Calculated properties

Formula, Symmetry, Case, Functional, Remark, Result
ordered Zr0.25Ti0.75Se2, -, atomically thin sheet, HSE, doubtful, calculated largest eigenvalue gap in the neighborhood of the Fermi level 0.398 eV
Fe6Co4PdNi, No. 99, "Mn-for-Fe substitution (site 6 of 6), 16.7% Mn substitution", GGA-PBEsol, -, mean density of states in a window of roughly ±0.4 eV centred on EF 0.942 states/eV per atom; spin polarisation near the Fermi level -42.21 %; total spin moment per cell 24.67 Bohr magnetons; maximum spin magnetic moment on a single atom 2.977 Bohr magnetons
Cu2SnS3, Cc, "Pb substituting for Cu (site 2 of 2), 1 in 12", TM, doubtful: it includes the strain energy of another functional's geometry, ΔE_sub 0.98 eV
Mg2FeTaO6, R3, "neutral O vacancy (site 1 of 2), 40-atom cell", TASK, not the ground state, total spin moment per cell 18 Bohr magnetons; maximum spin magnetic moment on a single atom 4.148 Bohr magnetons